DFT results

Q: What does r2SCAN on HSE06 geometries give for the N–Zn complex (N_O–Zn_Al) in alpha-aluminium oxide [#167] (charge 0, spin 1, about C1 symmetry, nucleus: N with 3 Al at 1.90 to 2.23 Å and 1 Zn at 2.28 Å, part of the defect and with the most spin)?
A: The quadrupole coupling eQVzz/h of ¹⁴N is -5.86 MHz and the net spin on the atom (in its Voronoi cell) is 1.480 electrons.

Task: estimate the DD-r2SCAN result for N hopping between interstitial positions in cuprite dicopper oxide (path: the lowest for long-range travel, charge +1) (remark: not checked against measurements).
Answer: migration barrier 1.06 eV

Task: estimate the optB88-vdW//rev-vdW-DF2 result for WBr5* + Si* → WBr4* + SiBr* at the Si-terminated (112) facet of tetragonal WSi2 with 14.5 Si per nm² already preadsorbed (simulation cell of 1.24 nm² in the surface plane) (remark: the same calculation in rev-vdW-DF2 missed its lab check on clean surfaces' barriers; the surface itself rearranges; the search may have missed a lower arrangement of the layer; only an estimate, as no saddle converged).
Answer: energy of the transition state less that on the clean surface, both relative to the gas 0.68 eV

Q: What does r2SCAN+rVV10 give for the reaction Si-O + H2 → Si-H + H-O of one molecule with one Si-O bond in vitreous MgSiO3 (attack on Si with 4 O ligands, at one bond of length 1.56 Å selected for a low TS, leaving O attached to 1 Si and 1 Mg at 144° relative to the bond) (remark: a learned potential made the glass)?
A: The zero-point correction to the energy of the molecule beside the bond before it reacts (relative to the free gas and the empty glass) is 0.13 eV.

Q: What does rev-vdW-DF2 with spin-orbit coupling give for a parallel-aligned van der Waals bilayer of WSi2N4 with an AbBcBbA bottom layer and a BcCaCcB top layer (P = 2 GPa along the layer normal, ABC notation starting at the bottom, uppercase for anion sites) (remark: not checked against measurements)?
A: The valence band maximum relative to the vacuum above (at Γ) is -5.106 eV, the share of the valence band maximum on layer 1 from the bottom is 94 %, the share of the valence band maximum on layer 2 from the bottom is 6 %, the conduction band minimum relative to the vacuum above (at K) is -3.302 eV, the share of the conduction band minimum on layer 1 from the bottom is 0.00 % and the share of the conduction band minimum on layer 2 from the bottom is 100 %.

Q: What does HSE06 give for Pd on Al's site in MgAl2O4 spinel [Fd-3m] (with the pure elements as reservoirs) (remark: a hybrid suits this metal reservoir poorly; not checked against measurements)?
A: The formation energy with Fermi level at valence band top (charge -3) is 23.39 eV.

Task: estimate the LAK on r2SCAN geometries result for a Ga atom (bonded to 4 O at 1.79 to 1.87 Å) in amorphous In-Ga oxide (In:Ga = 1:5) (defect-free, quenched sample 8) (remark: such values missed their lab check; a learned potential made the glass).
Answer: quadrupole coupling C_Q of ⁷¹Ga -26.8 MHz

Task: estimate the PBEsol at r2SCAN's lattice result for the Si–vacancy complex (Si_Ga–Vac_As) in CuAu-I ordered InGaAs2 [#115] (layer-by-layer In/Ga ordering on (001) in place of the nearly random real alloy, charge q = 0, Cs-symmetric).
Answer: mean distance from Si to 3 As neighbours (for the defect's Si, 64-site cell, one k-point) 2.476 Å

Q: What does r2SCAN+rVV10 give for the band of the bend of CH bonded to two C and Ru (mixed with the C-C stretch of CH bonded to two C and Ru; the 4th highest in wavenumber of 5 such; one mode per cell) at the reacting site before the step O-Ru(C5H5)* + H2O → O-Ru(OH)* + CpH (earlier: RuCp2 binds at O-H and loses Cp as CpH) on α-cristobalite SiO2(101) with 4.9 single silanols per nm² (1.6 nm² cell)?
A: The share of the named motion in the band is 45 %.

Task: estimate the HSE06 ΔSCF on r2SCAN+rVV10 geometries result for a surface Ti atom (bonded to 5 O, and to F of the adsorbate; 2.2 Å below the adsorbate-free surface's top heavy atom) beside reacted F2 (split into 2 × F (on Ti)) on chlorinated rutile TiO2(110), with 2.6 terminal Cl and 2.6 bridging Cl per nm² (adsorbed at a surface density of 0.87 × 10¹⁴ per cm²) (remark: its lab check passed, but had no case like this; the substrate's Ti line converged slowly; other products may be lower; less sure, as electrons probably drifted into a level that the hole pulls down; less sure for a transition metal in a compound).
Answer: core-level Ti 2p3/2 binding-energy shift (relative to the substrate's own line) 0.43 eV

Q: What does r2SCAN on HSE06 geometries give for S on O's site in alpha-quartz GeO2 [P3121] (charge +1, spin 1/2, about C1 symmetry, nucleus: O with 2 Ge at 1.74 to 1.75 Å, 3.39 Å from the atom with the most spin) (remark: a lower, rearranged state exists)?
A: The quadrupole coupling eQVzz/h of ¹⁷O is -7.16 MHz and the net spin on the atom (in its Voronoi cell) is 0.015 electrons.

Q: What does r2SCAN give for a Ga atom (neighbours O at 1.80, 1.83, 1.88 and 1.93 Å; nearest metal Zn at 2.85 Å; 6.35 Å from the defect) at an O vacancy holding one H (charge 0; as H on metal; the missing O was bonded to 1 Ga and 3 Zn; nearest metals Ga at 1.7 Å, Zn at 2.0 Å, Zn at 2.8 Å, Zn at 3.1 Å and Ga at 3.5 Å) in a-Ga-Zn-O (cation ratio Ga:Zn = 1:2) (remark: a learned potential made the glass; the structure isn't a minimum in HSE06; it may ionize in a larger cell; this form is never the stable one in HSE06)?
A: The net s spin on the atom (in its PAW sphere) is 0.004 electrons, the net p spin on the atom (in its PAW sphere) is 0.000 electrons and the net d spin on the atom (in its PAW sphere) is 0.001 electrons.